First-principles data

Task: estimate the RPBE result for gallium at the magnesium position (Ga_Mg) in MgZnSe2 in P3m1 (doped with 11.1% gallium) (remark: doubtful: the moment doesn't fit the electron count, so bands are partly filled on this k-mesh).
Answer: calculated widest gap near the Fermi level 1.580 eV and calculated gap between filled and empty levels 0.000 eV

Task: estimate the PBEsol0 result for BeI2 in C2/c.
Answer: calculated widest gap near the Fermi level 5.399 eV and calculated gap between filled and empty levels 5.399 eV

In experiments on undoped Al2O3 (θ, C2/m), the band gap is 7.4 eV.
Task: estimate the PBE0@PBE result for a neutral H interstitial in θ-Al2O3 in C2/m (30-atom cell) (remark: doubtful).
Answer: calculated widest gap near the Fermi level 3.480 eV

Task: estimate the DFT (LDA) result for P substituting for Ge (next to 1 Ge and 3 Si) in Ge3Si in R3m (1 in 21).
Answer: calculated widest gap near the Fermi level 0.367 eV and calculated gap between filled and empty levels 0.000 eV